With TASK, we obtain for a (11-20) film of YHfP2 (about 8 Å thick (on the ordered crystal's own axes)) a work function of 3.16 eV.
With v2-sregTM, we obtain for a neutral missing Sc atom (site 1 of 6) in Mg1 N1 Sc3 (space group P1, triclinic) (30-atom supercell) a density of states within about 0.4 eV of the Fermi level of 0.957 states/eV per atom.
Calculations on La replacing Cd in Cd2 O5 Zn3 (space group Imm2, orthorhombic) (sublattice concentration 1/6) with DFT-r2SCAN (remark: doubtful) yield a substitution energy of -4.52 eV.
Calculations on K2 S7 Se1 Si2 Y2 (space group P1, triclinic) with DFT-r2SCAN yield a volume of 25.2 Å³ per atom.
With rev-vdW-DF2, we obtain for a sheet of WReO6 (space group Amm2) (1 layer) a cleavage energy of 0.35 J/m².
Calculations on neutral Co on the Nb site (next to 3 Co, 9 Cu, 1 Nb and 3 Ta) in Co2 Cu2 Nb1 Ta1 (space group Cm, monoclinic) (36-atom supercell) with DFT-r2SCAN yield a mean outward shift of the defect site's first shell of neighbours of -0.054 Å and a largest shift of a host atom of 0.329 Å.
Calculations on a (010) thin film of Ge1 La3 Pd3 (thickness: approx. 9 Å, indexing: ordered cell, substitution: Y for outermost La) with DFT-r2SCAN yield a work function of 3.41 eV.
With MS0, we obtain for neutral Au on the Cr site in Au1 Cr4 In1 S8 (space group F4̄3m, cubic) (28-atom supercell) a computed gap between filled and empty levels of 0.000 eV.